Simulation summary

compound, space group, system, functional, remark, result
Mg5 Sr1, P6/mmm, "neutral interstitial hydrogen atom (H_i), 72-atom simulation cell, Mg-rich chemical potentials", r2SCAN+D3(BJ), doubtful: it includes the strain energy of another functional's geometry, E_f -0.27 eV
A15 Nb3In, -, "substitutional copper on the niobium site (CuNb), 1/24 substitution", HISS, -, density of states N(E) averaged over approximately EF ± 0.4 eV 0.709 states/eV per atom
Si3 Sn1, C2/m, -, DFT-LDA, -, density of states N(E) averaged over approximately EF ± 0.4 eV 0.168 states/eV per atom
geikielite (MgTiO3), R-3, "substitutional silicon on the magnesium site (SiMg), 1/8 substitution", r²SCAN, -, total magnetic moment per cell 2 μ_B; largest on-site spin moment 0.265 μ_B
CsCl-type TiRu, -, "substitutional lanthanum on the titanium site (LaTi), 12.5% La doping", r²SCAN, -, density of states N(E) averaged over approximately EF ± 0.4 eV 0.378 states/eV per atom
CrNi3, P63/mmc, "neutral Ni-on-Cr antisite, 24-atom cell", HSE, -, density of states N(E) averaged over approximately EF ± 0.4 eV 0.400 states/eV per atom; spin polarization near EF -24.59 %; total magnetic moment per cell 8.603 μ_B; largest on-site spin moment 3.601 μ_B
Ga2 Mg1 Se2 Te2, C2, "substitutional lithium on the magnesium site (LiMg), 1/5 substitution", HSE, -, calculated largest gap near EF 1.976 eV; total magnetic moment per cell 1 μ_B; largest on-site spin moment 0.119 μ_B
Ge1 Ni1 Ta2, P21/m, "(010) surface, film thickness 5.4 Å", HSE, -, calculated Eg (direct) 0.372 eV